formula; functional; result
Fd-3m C(111) on P42/mnm TiO2(110); r2SCAN+rVV10; closest atomic contact across the interface 1.39 Å
film of cubic YPt2(110) on cubic ZnS(110); r2SCAN+rVV10; "closest atomic contact across the interface 2.31 Å; interface dipole (ID) -0.401 eV"
film of cubic Cu(110) on rhombohedral KYS2(10-14), fit 2; r2SCAN+rVV10; "closest atomic contact across the interface 2.29 Å; interface dipole (ID) 1.63 eV"
film of tetragonal Nb3Si2(100) on tetragonal AgInS2(110); r2SCAN+rVV10; "closest atomic contact across the interface 2.39 Å; interface dipole (ID) -1.85 eV"
film of tetragonal TiGa3(001) on cubic K2S(111); r2SCAN+rVV10; "closest atomic contact across the interface 2.37 Å; interface dipole (ID) 2.36 eV"
film of cubic Ag(110) on cubic ZrO2(110); r2SCAN+rVV10; "closest atomic contact across the interface 2.37 Å; interface dipole (ID) 0.942 eV"
I4/mcm CuAl2(211) on P-31m BaSb2O6(10-11); r2SCAN+rVV10; "closest atomic contact across the interface 1.74 Å; interface dipole (ID) -0.319 eV"
film of orthorhombic IrGe(001) on tetragonal KAgO(110), fit 2; r2SCAN+rVV10; "closest atomic contact across the interface 1.79 Å; interface dipole (ID) 2.91 eV"
Pm-3m TmTl(110) on Pnma GeS(001); r2SCAN+rVV10; "closest atomic contact across the interface 2.61 Å; interface dipole (ID) -0.349 eV"
film of tetragonal TaO2(100) on trigonal BaMg2P2(0001); r2SCAN+rVV10; "closest atomic contact across the interface 1.97 Å; interface dipole (ID) 0.587 eV"
Pm-3m YPt3(111) on I-42d SiO2(101); r2SCAN+rVV10; "closest atomic contact across the interface 2.14 Å; interface dipole (ID) -0.919 eV"
P42/mnm TaO2(100) on Cmcm SnSe(111); r2SCAN+rVV10; "closest atomic contact across the interface 2.20 Å; interface dipole (ID) 0.609 eV"